Within DFT-HSE06, monoclinic C13H14BrNO3 (C2) is found to have a calculated smallest direct band-gap energy Eg,dir of 5.34 eV and a calculated band gap in the presence of spin-orbit coupling of 5.34 eV.
Within DFT-HSE06, monoclinic Na2Er2HfS6 (C2/m) (remark: 4f levels left out) is found to have a calculated smallest direct band-gap energy Eg,dir of 3.29 eV, a calculated band gap in the presence of spin-orbit coupling of 2.83 eV and a calculated direct band gap with SOC of 3.27 eV.
Ho2Cu2O5 (Pna21) was studied in DFT-HSE06 (remark: 4f levels left out), where its calculated smallest direct band-gap energy Eg,dir equals 3.65 eV.
triclinic C9H11Cu2N15 (P-1) was studied in DFT-HSE06, where its calculated smallest direct band-gap energy Eg,dir equals 3.13 eV.
trigonal Rb3Na(TeO3)2 (P-3m1) was studied in DFT-HSE06, where its calculated smallest direct band-gap energy Eg,dir equals 4.71 eV, its calculated band gap in the presence of spin-orbit coupling equals 4.53 eV and its calculated direct band gap with SOC equals 4.71 eV.
Within DFT-HSE06, Sr2Ag(AsO4)2 (C2/m) is found to have a calculated smallest direct band-gap energy Eg,dir of 2.36 eV.
α-Ce(SO4)2·4H2O was studied in DFT-HSE06, where its calculated smallest direct band-gap energy Eg,dir equals 2.72 eV, its calculated band gap in the presence of spin-orbit coupling equals 2.56 eV and its calculated direct band gap with SOC equals 2.56 eV.
rhombohedral BaMn2(PO4)2 (R-3) was studied in DFT-HSE06, where its calculated smallest direct band-gap energy Eg,dir equals 5.85 eV.